{"compound": "Hf4CN", "space_group": "Cmmm", "method": "WC", "electronic DOS in a window of about ±0.2 eV centered on the Fermi energy [states/eV per atom]": 0.485}
{"compound": "Ta3VIr2", "space_group": "Fmm2, No. 42", "system": "constrained to the Ta3VCo2 lattice", "method": "HISS", "electronic DOS in a window of about ±0.2 eV centered on the Fermi energy [states/eV per atom]": 0.363}
{"compound": "CoNi", "space_group": "Pnma, No. 62", "method": "r²SCAN+rVV10", "electronic DOS in a window of about ±0.2 eV centered on the Fermi energy [states/eV per atom]": 0.672, "degree of spin polarisation around E_F [%]": -60.82, "largest local spin magnetic moment μ_spin [μB]": 1.992, "expt.": "CoNi (Fm-3m): ordered moment = 1.8 μB (for Co, neutron diffraction)"}
{"compound": "B2 Mo0.5W0.5", "method": "DFT-LDA", "electronic DOS in a window of about ±0.2 eV centered on the Fermi energy [states/eV per atom]": 0.520, "Fermi-surface average of v_F [10⁵ m/s]": 6.570}
{"compound": "InGa2", "space_group": "I4/mmm, No. 139", "system": "constrained to the InSn2 lattice", "method": "LDA (VWN)", "electronic DOS in a window of about ±0.2 eV centered on the Fermi energy [states/eV per atom]": 0.521, "Fermi-surface average of v_F [10⁵ m/s]": 8.665}
{"compound": "Pd7Sn3", "space_group": "C2/m, No. 12", "method": "MN15-L", "electronic DOS in a window of about ±0.2 eV centered on the Fermi energy [states/eV per atom]": 0.374}
{"compound": "Fe2YO", "space_group": "Imma", "system": "-1% uniaxial strain along [010]", "method": "r2SCAN meta-GGA", "electronic DOS in a window of about ±0.2 eV centered on the Fermi energy [states/eV per atom]": 0.632, "degree of spin polarisation around E_F [%]": 22.39, "largest local spin magnetic moment μ_spin [μB]": 2.180}
{"compound": "MgTi2N", "space_group": "C2/m, No. 12", "method": "r²SCAN+rVV10", "electronic DOS in a window of about ±0.2 eV centered on the Fermi energy [states/eV per atom]": 0.692, "Fermi-surface average of v_F [10⁵ m/s]": 2.446}
{"compound": "A15 V3Sn", "space_group": "Pm-3n, No. 223", "method": "PBEsol+SOC", "electronic DOS in a window of about ±0.2 eV centered on the Fermi energy [states/eV per atom]": 1.628}
{"compound": "La2Ni2Au", "space_group": "Cmmm, No. 65", "system": "under biaxial strain of -2.4% in the (001) plane, other dimensions fixed", "method": "GGA-PBEsol", "electronic DOS in a window of about ±0.2 eV centered on the Fermi energy [states/eV per atom]": 0.724, "strain energy [meV per atom]": 15.92, "average in-plane stress (σ_xx + σ_yy)/2 (tensile > 0) [GPa]": -5.401}
{"compound": "Hf5N4", "space_group": "I4/m, No. 87", "method": "LDA (VWN)", "remark": "doubtful: the k-mesh, or the interpolation on it, may be too coarse", "electronic DOS in a window of about ±0.2 eV centered on the Fermi energy [states/eV per atom]": 0.435}
{"compound": "SrGa6", "space_group": "P4/mmm", "method": "MS2", "electronic DOS in a window of about ±0.2 eV centered on the Fermi energy [states/eV per atom]": 0.326}
{"compound": "Ir5Pd", "space_group": "P4/mmm, No. 123", "method": "HISS", "electronic DOS in a window of about ±0.2 eV centered on the Fermi energy [states/eV per atom]": 0.684}
{"compound": "TaZrAl4", "space_group": "F-43m, No. 216", "system": "constrained to the HfZrAl4 lattice", "method": "MGGAC", "electronic DOS in a window of about ±0.2 eV centered on the Fermi energy [states/eV per atom]": 0.441}
{"compound": "YTaGe", "space_group": "P4/nmm, No. 129", "method": "DFT-LDA", "remark": "doubtful: the average over energy may be far from the value at the Fermi level itself, and can even change the other way", "electronic DOS in a window of about ±0.2 eV centered on the Fermi energy [states/eV per atom]": 0.977}
{"compound": "Mg4IrPdIn2", "space_group": "P-6m2, No. 187", "method": "DFT-LDA", "electronic DOS in a window of about ±0.2 eV centered on the Fermi energy [states/eV per atom]": 0.491}
{"compound": "Li2CdSn", "space_group": "Fm-3m", "system": "on the lattice of Li2CdGe", "method": "GGA-PBEsol", "electronic DOS in a window of about ±0.2 eV centered on the Fermi energy [states/eV per atom]": 0.289, "Fermi-surface average of v_F [10⁵ m/s]": 9.806, "G_VRH [GPa]": 32.85, "isotropic Young's modulus in the Voigt–Reuss–Hill (VRH) scheme [GPa]": 85.24, "c11 [GPa]": 87.08, "c12 [GPa]": 61.64}
{"compound": "Sr3Al2Ge2", "space_group": "Immm, No. 71", "system": "-2.25% isotropic strain within the (100) plane", "method": "LAK", "electronic DOS in a window of about ±0.2 eV centered on the Fermi energy [states/eV per atom]": 0.264}
{"compound": "Sn2NbS6", "system": "isolated sheet", "method": "r2SCAN meta-GGA", "electronic DOS in a window of about ±0.2 eV centered on the Fermi energy [states/eV per atom]": 0.203}
{"compound": "Ru2PtAl3", "space_group": "P4/mmm, No. 123", "system": "at p = 5 GPa", "method": "r2SCAN meta-GGA", "electronic DOS in a window of about ±0.2 eV centered on the Fermi energy [states/eV per atom]": 0.416}
{"compound": "La2HfRh4Ge3", "space_group": "P-4m2", "system": "-2% biaxial strain in the (100) plane", "method": "GGA-PBEsol", "electronic DOS in a window of about ±0.2 eV centered on the Fermi energy [states/eV per atom]": 0.522, "strain energy [meV per atom]": 9.351, "average in-plane stress (σ_xx + σ_yy)/2 (tensile > 0) [GPa]": -3.948}
{"compound": "RuNi3Al4", "space_group": "P4/mmm", "method": "AM05", "electronic DOS in a window of about ±0.2 eV centered on the Fermi energy [states/eV per atom]": 0.372}
{"compound": "YbPt5", "space_group": "P6/mmm, No. 191", "system": "ε_[0001] = +2.4%, uniaxial", "method": "GGA-PBEsol", "remark": "doubtful: two programs disagree under PBEsol", "electronic DOS in a window of about ±0.2 eV centered on the Fermi energy [states/eV per atom]": 0.614, "strain energy [meV per atom]": 10.27}
{"compound": "L12-ordered Fe3Pt", "system": "ε_[110] = +1.5%, uniaxial", "method": "GGA-PBEsol", "remark": "doubtful: the cells may differ in a second way, such as a distortion that only some of them made, so their differences needn't come from the stated change", "electronic DOS in a window of about ±0.2 eV centered on the Fermi energy [states/eV per atom]": 1.105}
{"compound": "Ba2CuO3", "space_group": "Immm", "system": "-2.4% biaxial strain in the (001) plane, other dimensions held", "method": "r2SCAN meta-GGA", "electronic DOS in a window of about ±0.2 eV centered on the Fermi energy [states/eV per atom]": 0.114, "strain energy [meV per atom]": 14.55, "average in-plane stress (σ_xx + σ_yy)/2 (tensile > 0) [GPa]": -5.672}
{"compound": "Hf2TiSe4Te2", "space_group": "C2/m", "method": "HSE06+D3(BJ)", "electronic DOS in a window of about ±0.2 eV centered on the Fermi energy [states/eV per atom]": 0.108}
{"compound": "Nb3MoN4", "space_group": "P-6m2, No. 187", "system": "+1% isotropic strain within the (0001) plane", "method": "r2SCAN meta-GGA", "electronic DOS in a window of about ±0.2 eV centered on the Fermi energy [states/eV per atom]": 0.282, "strain energy [meV per atom]": 4.935, "average in-plane stress (σ_xx + σ_yy)/2 (tensile > 0) [GPa]": 7.112}
{"compound": "Ti3Ru", "space_group": "Immm", "method": "vdW-DF", "electronic DOS in a window of about ±0.2 eV centered on the Fermi energy [states/eV per atom]": 1.123, "Fermi-surface average of v_F [10⁵ m/s]": 2.611}
{"compound": "Zr6RuIn2", "space_group": "P-62m, No. 189", "method": "GGA-PBEsol", "electronic DOS in a window of about ±0.2 eV centered on the Fermi energy [states/eV per atom]": 1.130, "G_VRH [GPa]": 43.56, "isotropic Young's modulus in the Voigt–Reuss–Hill (VRH) scheme [GPa]": 115.5, "c11 [GPa]": 170.7, "c12 [GPa]": 92.88, "c13 [GPa]": 77.05}
{"compound": "Ru2Pt4CoCu", "space_group": "C222, No. 21", "method": "HSE06 hybrid DFT", "electronic DOS in a window of about ±0.2 eV centered on the Fermi energy [states/eV per atom]": 0.470, "degree of spin polarisation around E_F [%]": -14.91, "largest local spin magnetic moment μ_spin [μB]": 2.366}
{"compound": "ordered Tl2Se2.5Te0.5", "space_group": "I4/m, No. 87", "system": "at p = 1 GPa", "method": "r2SCAN meta-GGA", "electronic DOS in a window of about ±0.2 eV centered on the Fermi energy [states/eV per atom]": 0.501}
{"compound": "UCoGe", "space_group": "P6_3/mmc, No. 194", "method": "DFT-LDA", "electronic DOS in a window of about ±0.2 eV centered on the Fermi energy [states/eV per atom]": 1.678, "degree of spin polarisation around E_F [%]": 46.12, "largest local spin magnetic moment μ_spin [μB]": 1.008}